unsupported (112) nanosheet comprising 8 cationic layers of t-HfO2 (P42/nmc), hkl in the 3.6 × 3.6 × 5.2 Å cell setting, NH-for-O substitution at 1 per 36 Å² on each face by HSE06 on r2SCAN+rVV10 geometries (remark: not checked against measurements; the bare film is only metastable; it may have no barrier to the lower form; only metastable) => substitution energy relative to the clean slab, per O replaced by NH, with NH3 as reactant and H2O as by-product (negative if exothermic) 0.607 eV
originally bare, Si–O–Si-bridged α-quartz SiO2(0001) to which HF has been added at 4.9 per nm², recoil ejection of Si(OH)2 from the surface, 19.47 eV kick of the Si(OH)2 group as a whole away from the surface along its normal, attached through 2 Si-O bonds, Si 1.32 Å below the topmost atom, 1.44 nm² cell at 0 K, one trajectory, fragment = kicked atoms with any co-departing ligands, minus dropped ones by r2SCAN molecular dynamics => F_restore on the departing fragment, t = 6.94 fs 8.11 eV/Å, F_restore on the departing fragment, t = 14.11 fs 8.80 eV/Å, F_restore on the departing fragment, t = 23.1 fs 8.33 eV/Å, F_restore on the departing fragment, t = 34.56 fs 7.78 eV/Å, F_restore on the departing fragment, t = 54.28 fs 1.40 eV/Å, F_restore on the departing fragment, t = 81.61 fs 1.17 eV/Å